La2C2Se [C2/c, No. 15], (101) surface | DFT-r2SCAN | work function Φ 2.49 eV
Mg3Ni3MnO8 [R-3m, No. 166] | r2SCAN+U | E_form -2.11 eV/atom
CdIn4As4Se [R3m, No. 160], start: HSE06 | G₀W₀@HSE06 | lowest direct QP gap from one-shot GW starting from HSE06 0.42 eV | G0W0 offset of the lowest direct gap above the band gap (HSE06 starting point) 0.00 eV
MgZnTe2 [P-4m2, No. 115], neutral V(Zn) defect, Zn-rich limit | r2SCAN+rVV10 | E_form 3.14 eV
MgCdTeSe [R3m] | HSEsol | calculated band gap 1.78 eV
Al6C3N2 [R-3m, No. 166], (0001) surface | DFT-r2SCAN | surface energy σ 1.17 J/m²
Co2Al [P-3m1, No. 164], (11-20) surface | BEEF-vdW, on RPBE's structures | H adsorption energy (BEEF-vdW) -0.51 eV | ΔE_CO* (BEEF-vdW) -1.76 eV | BEEF-vdW adsorption energy of H relative to that of CO 1.25 eV
Cd4Se3S [Pmn2_1, No. 31], H(i) defect | the study of a defect (r2SCAN, against HSE06's band edges) | ΔEf of the defect at midgap under optimal growth conditions for its formation 1.20 eV
rock salt RbI | DFT-r2SCAN | E_form -1.73 eV/atom [expt.: formation enthalpy = -333.9 kJ/mol (B1, 298.15 K)]
TaMo2B2 [P4/mbm, No. 127] | DFT-r2SCAN | bulk elastic modulus 298 GPa
Ag16Hg8Ge7RuS32 [P1] | DFT-r2SCAN | E_form -0.28 eV/atom
tetragonal spinel Zn2GeO4 | DFT-r2SCAN | net spin moment 0.00 μB/atom
2H-WS2 [P63/mmc] | r2SCAN+D4 | G 41 GPa | Young's modulus 100 GPa [expt.: WS2 (P63/mmc): Young's modulus = 302.4 GPa (monolayer)]
NbV5C3 [C2/m, No. 12], (20-1) surface | r2SCAN+rVV10 | surface energy σ 3.28 J/m²
NiMnP2O7 [C2], neutral O vacancy, O-rich | r2SCAN+U | E_form 4.34 eV
Sc4HfN4 [C2/m, No. 12], (31-2) surface, slab: large | RPBE | ΔE_H (RPBE) -0.71 eV
Y12Al3O5 [Ia-3d] | DFT-r2SCAN | G 38 GPa | Young's modulus 98 GPa
Sm3AgN [Imma, No. 74] | DFT-r2SCAN | G 38 GPa | Young's modulus 99 GPa
Sc5Rh2 [C2/c, No. 15] | DFT-r2SCAN | Wulff shape elongation 1.04 | Wulff shape flatness 1.01 | percentage of total facet area from the dominant form in the equilibrium morphology 20 % | Wulff-averaged surface energy 1.336 J/m² | energy of formation of a 5 nm nanocrystal -0.399 eV/atom | sphericity of the Wulff shape 0.95
Cu24Ti3Mo4TcSe32 [I-42m] | DFT-r2SCAN | G 20 GPa | Young's modulus 51 GPa
Ti15VN8 [Imm2] | DFT-r2SCAN | net spin moment 0.00 μB/atom
SrNiSn2 [Cmcm], (110) surface | DFT-r2SCAN | adsorption energy E_ads of H at the r2SCAN level -0.273 eV | ΔE_ads(CO) at the r²SCAN level -1.36 eV | difference in adsorption energy (H minus CO) at the r2SCAN level 1.08 eV
Mg2ZnO3 [P-3m1, No. 164] | r2SCAN, of the electrons alone, at long wavelengths | real part of the refractive index 1.859 | optical anisotropy Δn 0.018
HfTi3N4 [Cmmm, No. 65], dilute-limit As incorporation | DFT-r2SCAN | enthalpy of solution of As substituting for N 2.33 eV | enthalpy of solution of As substituting for N at the solubility limit 3.71 eV | relaxation volume of As on the N site 14.7 Å³
K2Si [R-3m], (11-23) surface | r2SCAN+rVV10 | work function Φ 2.24 eV
Be2TeSe [I-42d, No. 122], (110) surface | r2SCAN+D3 | ionization potential (semilocal DFT) 5.72 eV | electron affinity (semilocal DFT) 3.13 eV
MgCd2ZnTe4 [I-4] | DD-r2SCANH with spin-orbit coupling | calculated band gap 2.23 eV
Ta5Ga2Si [I4/mcm] | DFT-r2SCAN | G 99 GPa | Young's modulus 255 GPa
SrPtIn [Pnma, No. 62], (210) surface | DFT-r2SCAN | surface energy σ 0.74 J/m²
Ni47Ge16As [I4/mmm, No. 139] | DFT-r2SCAN | G 91 GPa | Young's modulus 238 GPa
ScZrRu2 [Fm-3m], (110) surface | BEEF-vdW, on RPBE's structures | ΔE_CO* (BEEF-vdW) -2.24 eV
WRu7 [Fm-3m] | DFT-r2SCAN | net spin moment 0.00 μB/atom